Calculated properties

With r2SCAN, we obtain for Sr7MgMn4Sb4O24 (space group P1) a heat of formation of -2.42 eV per atom.

Calculations on orthorhombic Y₂Zr₃Ge₄ (space group Pnma, orthorhombic) with r2SCAN yield a heat of formation of -0.97 eV per atom.

Calculations on monoclinic Fe₅Ni₂ (space group C2/m, monoclinic) with r2SCAN yield a heat of formation of -0.02 eV per atom.

With r2SCAN, we obtain for orthorhombic CsErZnO₃ (space group Cmcm, orthorhombic) a heat of formation of -2.50 eV per atom.

With r²SCANh, we obtain for triclinic Cu₁₆Ga₁₆Te₁₆SeS₁₅ (space group P1, triclinic) a heat of formation of -0.54 eV per atom.

Calculations on rhombohedral SrHgO₂ (space group R3̄m, rhombohedral) with HSE06 yield a heat of formation of -1.72 eV per atom.

With HSE06, we obtain for orthorhombic LiAg₃Ta₁₂O₃₂ (space group P222, orthorhombic) a heat of formation of -2.64 eV per atom.

Calculations on hexagonal TmAgPb (space group P6̄2m, hexagonal) with r2SCAN yield a heat of formation of -0.44 eV per atom.

Calculations on orthorhombic In₄SeS₅ (space group Pmmn, orthorhombic) with r²SCAN+rVV10 yield a heat of formation of -0.69 eV per atom.

With PBEsol, we obtain for MnP-type MoAs (space group Pnma, orthorhombic) a heat of formation of -0.29 eV per atom.

Calculations on BaAu2S2 (space group I41/amd) with r²SCAN+rVV10 yield a heat of formation of -1.07 eV per atom.

With r²SCAN+rVV10, we obtain for FeSb3O7 (space group C2221) a heat of formation of -1.35 eV per atom.